Ga5Al7 in C2/m, No. 12 by r²SCAN -> cell length a 14.74 angstrom, lattice parameter b 2.835 angstrom, c-axis lattice parameter 10.75 angstrom, ρ_calc 4.497 g/cm³, mean nearest-neighbour distance 2.813 angstrom, conventional unit cell angle β 117.9 degrees
Fe3PtNi4 in R-3m, No. 166, neutral vacant Pt site, 32-atom cell, from the pure elements by r²SCAN -> defect formation energy 2.48 eV
(110)-oriented Ba3LaO4 surface in Pmn21, No. 31, 11.5 Å film by r²SCAN -> mean nearest-neighbour distance 2.426 angstrom, film thickness measured between the outermost atomic centers 10.80 angstrom, shortest interatomic distance 2.250 angstrom
Pd8Al7Ir in P1, No. 1, middle pair by r²SCAN (remark: doubtful: the cell, or its vacuum, may be too small for this result) -> defect pairing energy (negative when pairing is favourable) -0.408 eV
Ruddlesden–Popper Ba3Sn2O7, Cr at the Sn position, 1 in 4 by HSE (remark: doubtful: it includes the strain energy of another functional's geometry) -> energy of substitution -0.22 eV
(111)-oriented Mg2RuH6 surface in Fm-3m, No. 225, 15.2 Å film by PET-MAD-S 1.6 (machine-learned potential) -> surface energy γ 0.57 J/m²
(100)-oriented LaFe2AlO6 surface in Imm2, No. 44, 8.4 Å film by r²SCAN -> ionization potential 5.57 eV
LiVF6 in C2/m, O substituting for F (site 2 of 2), 4.17% O by AM05 -> total spin magnetic moment of the cell 1 μ_B, largest atomic spin magnetic moment 0.868 μ_B
Mg2GeO4 in Fd-3m, No. 227, Sn at the Ge position, 1 in 8 by r²SCAN -> energy of substitution 0.69 eV
WMo3ReS10 in Cm, No. 8, two-dimensional crystal, 2 layers by rVV10 -> density of states N(E) averaged over approximately EF ± 0.2 eV 0.446 states/eV per atom
RhPt, slab model of the (10-11) surface, about 9 Å thick ({533} on the underlying cubic axes), with Co for the outermost Pt by HSE (remark: doubtful) -> work function φ 4.58 eV
(110)-oriented NbPdSi surface in Pnma, No. 62, 6.5 Å film by r2SCAN+rVV10 -> density of states N(E) averaged over approximately EF ± 0.2 eV 0.661 states/eV per atom